orthorhombic PbMn2STe2 (space group Imm2, No. 44)
functional: PET-OMat-S (machine-learned potential)
remark: not the ground state
lowest optical phonon at the zone centre (negative if imaginary): 23.32 cm⁻¹

tetragonal CdTeMoO6 (space group P-421m, No. 113), under uniaxial strain of +2% in the [110] direction
functional: PBE0
calculated smallest direct gap: 5.158 eV
experimental value: unstrained CdTeMoO6 (tetragonal, P-421m): band gap = 3.59 eV

BaSrPdAg3Ga4 (space group I212121), +4.5% uniaxial strain along [001], other dimensions held
functional: PET-MAD-S 1.6 (machine-learned potential)
energy relative to the unstrained cell: 10.18 meV/atom
uniaxial stress, positive in tension: 2.935 GPa

Sr3MoO6 (space group P21/c), at 6 GPa
functional: DFT-PBEsol
volume: 13.8 Å³ per atom

rhombohedral SnSi8C (space group R3m, No. 160), under uniaxial strain of -1.6% in the [11-20] direction
functional: DFT-r2SCAN
lattice constant a: 3.785 Å
lattice constant c: 47.10 Å
density: 3.063 g/cm³
mean distance to the nearest neighbour: 2.243 Å
shortest distance from Sn to its first shell of neighbours: 2.478 Å
longest distance from Sn to its first shell of neighbours: 2.580 Å

Rb2LiInH6 (space group Fm-3m)
functional: DFT-r2SCAN
transverse speed of sound in a polycrystal: 2.435 km/s
elastic Debye temperature: 329.2 K

WTaSiGe3 (space group C2)
functional: PET-OMat-S (machine-learned potential)
lowest optical phonon at the zone centre (negative if imaginary): 101.7 cm⁻¹

Ir2Cu3Al3 (space group P3m1), +1.5% biaxial strain in the (0001) plane
functional: revTPSS
density of states within about 0.2 eV of the Fermi level: 0.311 states/eV per atom

orthorhombic SrPbHf2O6 (space group Imm2, No. 44), under biaxial strain of +1.5% in the (100) plane
functional: DFT-HSE06
longest distance from O to its first shell of neighbours: 2.096 Å
strain normal to the (100) plane: -0.924 %

tetragonal VCo3 (space group I4/mmm, No. 139)
functional: mBEEF
remark: doubtful
density of states within about 0.2 eV of the Fermi level: 0.601 states/eV per atom
mean Fermi velocity: 3.646 10⁵ m/s
spin polarisation near the Fermi level: -40.78 %
largest spin moment on one atom: 1.552 μB

Cs2BaCd2Se4 (space group C2/m)
functional: MGGAC
remark: doubtful
hole mass (harmonic mean over directions): 1.312 m_e

cubic cobalt(II) oxide (space group Fm-3m, No. 225), under biaxial strain of +1.6% in the (110) plane
functional: SOGGA
remark: not the ground state
calculated band gap: 0.00 eV

monoclinic C2H4P4 (space group Cc, No. 9)
functional: rVV10
volume: 16.2 Å³ per atom

rhombohedral Ga5Al3N4As4 (space group R3m, No. 160)
functional: MS-B86bl
remark: doubtful: it includes the strain energy of another functional's geometry
formation energy: -0.16 eV per atom

trigonal IrCu3Al6 (space group P3m1, No. 156)
functional: vdW-DF-C09
density of states within about 0.2 eV of the Fermi level: 0.179 states/eV per atom

monoclinic HgClI (space group P21/m, No. 11), cell parameters taken from CdClI
functional: rev-vdW-DF2
mean distance to the nearest neighbour: 2.709 Å
mean distance from the Hg site to its 6 nearest neighbours: 2.882 Å